Compound & Symmetry & Functional & Energy width ΔE of the hyperbolic window [eV] & ⟨ε2^inter⟩ (800–2500 nm) \\
\hline
Zn4AuIrLa2 & No. 38 & r2SCAN & 0.00 & 34 \\
Y5Pd6 & Cmmm & r2SCAN & 0.00 & 29 \\
Sc5Pd4Pt & P4/mmm & r2SCAN & 0.00 & 9.6 \\
Zn5PdCa2 & No. 63 & r2SCAN & 0.00 & 53 \\
Ga4PdNiSc2 & No. 38 & r2SCAN & 0.00 & 28 \\
InSc2 & No. 194 & r2SCAN & 0.00 & 25 \\
In13Mg3 & No. 123 & r2SCAN & 0.00 & 100 \\
NbVW4 & P4/mmm & r2SCAN & 0.00 & 42 \\
Pt2MgLi2Si2 & No. 166 & r2SCAN & 0.44 & 14 \\
Nb5Sc & No. 65 & r2SCAN & 0.00 & 63 \\
CuNi3ScB & No. 191 & r2SCAN & 0.00 & 43 \\
NiZrMg & No. 63 & r2SCAN & 0.00 & 38 \\
PdCaP & No. 187 & r2SCAN & 0.69 & 9.1 \\
Ga3In3AuGe2 & No. 189 & r2SCAN & 0.00 & 94 \\
Al4ZnAg3Y2 & No. 115 & r2SCAN & 0.00 & 26 \\
ZnPtRhCa2 & No. 44 & r2SCAN & 0.00 & 22 \\